DFT results

compound; symmetry; system; theory; remark; result
Mn2PBr; R3m; at 2 GPa; PBEsol; not the ground state; "N(E) within ~0.2 eV of EF 0.713 states/eV per atom; Fermi velocity averaged over the Fermi surface 1.732 10⁵ m/s; spin polarisation near the Fermi level -44.44 %; maximum spin magnetic moment on a single atom 3.769 μB"
AlSi3 (aluminum silicide); P-6m2; -; rSCAN; doubtful; Fermi velocity averaged over the Fermi surface 13.05 10⁵ m/s
TaTi3Si4 (tantalum titanium silicide); Pmmm; -; optB88-vdW; -; N(E) within ~0.2 eV of EF 0.578 states/eV per atom
Mg3CTe; Pm-3m; -1.2% biaxial strain in the (001) plane; PBEsol; without LO-TO splitting; highest-frequency Γ mode without LO–TO splitting 554 cm-1